Simulation summary

Within DFT (r2SCAN), an O atom (bonded to 4 Zn; 2.97 Å from the defect) (the lower in coupling of 2 such) at an O vacancy holding one H (charge +1; as H on metal; the missing O was bonded to 4 Zn; nearest metals Zn at 1.9 Å, Zn at 2.0 Å, Zn at 2.0 Å, Zn at 2.6 Å and In at 3.0 Å) in amorphous InZnO_x (In/Zn = 1/5) (remark: such values missed their lab check; a learned potential made the glass; the sign means little, as η is near 1) is found to have a ¹⁷O quadrupolar coupling constant C_Q of -1.50 MHz and a quadrupole asymmetry parameter η of 0.91.

Within r2SCAN molecular dynamics, the recoil ejection of AlF from the surface of fluorinated α-Al2O3(0001), with 15.3 bridging F per nm², then modified (O replaced by 2 F: 4.4 per nm²) (kick along the outward normal to the group AlF as a whole with ligands that it shared with its neighbours, which has 5 Al-F and 1 F-Al bonds to the surface and whose Al lies 1.17 Å below the highest atom, 1.37 nm² cell at 0 K, one trajectory after a recoil of 10.09 eV, the departing fragment being the kicked atoms with any ligands that hung on them, less any that have broken away) is found to have a Δz of the departing fragment at 8.42 fs of 0.53 Å, a Δz of the departing fragment at 18.11 fs of 1.03 Å, a Δz of the departing fragment at 28.96 fs of 1.51 Å, a Δz of the departing fragment at 44.21 fs of 2.03 Å, a Δz of the departing fragment at 62.19 fs of 2.54 Å and a Δz of the departing fragment at 80.76 fs of 3.00 Å.

Within r2SCAN molecular dynamics, the recoil ejection of OH from the surface of amorphous SiO2 with 2.1 OSiMe3 and 2.1 OH per nm² (kick along the outward normal to the group OH as a whole, which has 1 O-Si bond to the surface and whose O lies 4.09 Å below the highest atom, 1.45 nm² cell at 0 K, one trajectory after a recoil of 8.33 eV) (remark: may be off, as the trajectory didn't conserve energy well; a learned potential made the glass) is found to have a magnetisation integrated within the OH group's atomic spheres at t = 200.13 fs of 0.58 Bohr magnetons, a magnetisation integrated within the OH group's atomic spheres at t = 288.63 fs of 0.64 Bohr magnetons, a magnetisation integrated within the OH group's atomic spheres at t = 366.63 fs of 0.65 Bohr magnetons, a magnetisation integrated within the OH group's atomic spheres at t = 428.13 fs of 0.68 Bohr magnetons, a magnetisation integrated within the OH group's atomic spheres at t = 486.63 fs of 0.69 Bohr magnetons and a magnetisation integrated within the OH group's atomic spheres at t = 557.13 fs of 0.73 Bohr magnetons.

The complex formed by a N monovacancy and substitutional Li on the Al site in wurtzite AlN (space group P6₃mc, hexagonal) (charge 0, spin 1/2, about Cs symmetry, nucleus: N with 4 Al at 1.85 to 1.91 Å, 1.85 Å from the atom with the most spin, mean of 2 alike, the higher in isotropic coupling's size of 2 such) was studied in hybrid DFT (HSE06), where its ¹⁴N principal hyperfine coupling constant (smallest in magnitude) equals 4.78 MHz, its ¹⁴N A-tensor eigenvalue of intermediate magnitude equals 4.81 MHz, its largest-magnitude principal component of the nitrogen-14 hyperfine interaction equals 9.51 MHz and its core spin-polarisation contribution to the ¹⁴N Fermi contact term equals -1.36 MHz.

TiCp2 adsorbed on Si-terminated C49-TiSi2(021) (axes a < c < b) was studied in r2SCAN+rVV10//rev-vdW-DF2 (remark: the same calculation in rev-vdW-DF2 missed its lab check; the surface itself rearranges), where its formation energy E_f with respect to solid titanium and gaseous CH₄ and H₂ equals 9.91 eV.

Within r2SCAN with HSE06 band edges, substitutional Ge on the Ga site in GaAl₃P₄ (space group P4̄3m, cubic) (an ordered alloy, in the growth that favours it most, with chemical potentials relative to the elements of 0 eV for Ge and -1 eV for Ga) (remark: not checked against measurements) is found to have a formation energy (charge +1, Fermi level at VBM) of -1.13 eV, a formation energy (charge -1, Fermi level at VBM) of 3.28 eV and a formation energy with the Fermi level at midgap of 0.02 eV.

a Si₂Ge≡Si• centre near the HfO₂/SiO₂/Si₀.₇₅Ge₀.₂₅(001) interface, Si₀.₇₅Ge₀.₂₅ pseudomorphically strained to Si (0.4 Å into the Si0.75Ge0.25 from interface 1, the upper (001) face of Si0.75Ge0.25 against SiO2, total charge 0, reaction: Si• + HCl → Si-Cl + H) was studied in LC-ωPBE (remark: one path at one site in one model; the released atom ends up bonded, not free; an end point may not be fully relaxed; not checked against measurements), where its forward reaction barrier equals 1.66 eV.

the reaction Al(acac)(CH3)* → Al(CH3)* + acac* on Al/Ru-terminated RuAl(110) (acac: acetylacetonate) was studied in harmonic transition-state theory on rev-vdW-DF2 (remark: this method missed its lab check on barriers; DFT didn't follow the whole path), where its log10 of the forward rate constant in s⁻¹ at 200 °C equals 6.2, its log10 of the forward rate constant in s⁻¹ at 300 °C equals 7.6, its log10 of the forward rate constant in s⁻¹ at 400 °C equals 8.6 and its base-10 logarithm of the per-site reverse rate constant in s⁻¹ at 300 °C and unit coverages equals 11.6.

the homogeneous gas-phase protolytic reaction between Ga(CH₃)₃ and PH₃ producing Ga(CH₃)₂(PH₂) and CH₄ was studied in ωB97M-V//ωB97X-D3(BJ) (remark: this method missed its lab check on activation energies), where its enthalpy of the singlet transition state relative to the separated reactants at 298 K equals 113.8 kJ mol⁻¹.

An O atom (bonded to 1 In, 2 Ga and 1 Zn; 3.38 Å from the defect) at interstitial H (charge +1; as a hydroxyl; nearest metals Zn at 2.4 Å, Ga at 2.5 Å, Ga at 2.5 Å, In at 2.7 Å and In at 2.8 Å) in amorphous In-Ga-Zn oxide (In:Ga:Zn = 1:4:1) was studied in DFT (r2SCAN) (remark: not checked against measurements; a learned potential made the glass; without the cell's charged background, about 0.2 eV higher per unit of positive charge; with the core hole its sign may differ), where its O 1s BE shift (initial state only) vs. mean O BE of the defect-free film equals 0.36 eV and its initial-state O 1s core-level binding energy shift relative to the same atom in the defect-free structure equals 0.13 eV.

Within r2SCAN+rVV10//rev-vdW-DF2, the step HCOOH* → CHOH* + O* on hfac-precovered Ru(0001) (1.3 hfac/nm²) (1.59 nm² cell, hfac: hexafluoroacetylacetonate) (remark: the same calculation in rev-vdW-DF2 missed its lab check on clean surfaces' barriers) is found to have a reverse activation barrier from the separately adsorbed products of 1.69 eV.

Within r2SCAN-D4/SMD//B3LYP-D4, the aqueous reaction Si(OH)₂F-NHSiH₃ + HF + H₃PO₄ (Si–N cleavage, silicon nitride cluster model) (3 further explicit waters, etchant at 1 mol/L, its parts already together, associative path) (remark: this method missed its lab check) is found to have a free energy of adduct intermediate IM3 with respect to the isolated reactants at 25 °C of -21.2 kJ mol⁻¹, a Gibbs free energy change at 25 °C on going from the separated reactants to transition state 4 (breaking of the Si-N bond) of -10.5 kJ mol⁻¹ and a ΔG(separated reactants → product complex) at 25 °C of -55.9 kJ mol⁻¹.

An O atom (neighbours Ga at 1.84 Å (which has 4 O), Ga at 1.87 Å (5 O), Ga at 1.89 Å (6 O)) in amorphous InGaO_x (In/Ga = 1/2) (defect-free, quenched sample 6, 1 eV broadening, energy scale calibrated to ZnO's measured peak) was studied in r2SCAN with a full core hole (remark: such values missed their lab check; a learned potential made the glass), where its O K-edge absorption onset at a cross section of 0.25 Mb equals 532.77 eV, its O K-edge XAS centroid (528–548 eV) equals 539.54 eV, its X-ray absorption peak energy E_p (O K edge, 1st of 2 peaks) equals 534.5 eV and its O K-edge XAS peak position (peak 2 of 2) equals 541.8 eV.

Within DFT (PBEsol), Pd-doped Σ13 (431)[1̄11] symmetric tilt grain boundary in fcc Cu (one solute atom per 0.98 nm²) (remark: only its sign in r2SCAN was checked against measurements) is found to have a Rice-Wang ΔW_sep per solute, no solute migration to a better surface site after cleavage (< 0 embrittling) of 0.26 eV.

an isolated slab of 7 cation layers cleaved from bulk α-Al₂O₃ (corundum, R3̄c) along the (0001) plane (indexed on a 4.8 × 4.8 × 13.0 Å cell, 2×2 cell, bare, doped with 1 Ga for Al per 78 Å² cell, dopants in the middle layers) was studied in PBEsol on r2SCAN+rVV10 geometries (remark: not checked against measurements), where its solution energy (taking up β-Ga2O3 and giving off corundum) equals 0.178 eV per Ga and its size of the change in the vacuum-level discontinuity caused by doping equals 0.08 eV.

Within optB88-vdW//rev-vdW-DF2, the Al(CH₃)₂/RhAl(110) adsorption system (Al/Rh-terminated, 15.8 Al/nm² preadsorbed) (1.01 nm² cell) (remark: the same calculation in rev-vdW-DF2 missed its lab check on clean surfaces) is found to have a formation energy E_f with respect to solid aluminum and gaseous CH₄ and H₂ of 0.51 eV and a change in adsorption energy relative to the clean surface (positive = weaker binding) of 0.70 eV.